Calculated properties

- Sr$_{2}$LaAu$_{2}$ intermetallic (space group P4/mbm): r2SCAN meta-GGA average QTAIM charge of Sr 1.29 e, average QTAIM charge of La 0.69 e, average QTAIM charge of Au -1.64 e